DFT results

| Crystal | Case | Method | Remark | Core-level Ga 2p3/2 binding energy (from the vacuum level of the adsorbate-free surface, calibrated to one measured line) [eV] |
|---|---|---|---|---|
| bare non-crystalline InGaZnO4 | surface Ga atom (bonded to 4 O, and to Cl of the adsorbate; 2.1 Å below the adsorbate-free surface's top heavy atom) beside intact adsorbed HfCl4, surface coverage 0.86 nm⁻² | PBEsol ΔSCF on r²SCAN+rVV10 geometries | its lab check passed, but had no case like this; one small patch, and a learned potential made the glass; its calibration, in a metal, may not carry over | 1123.31 |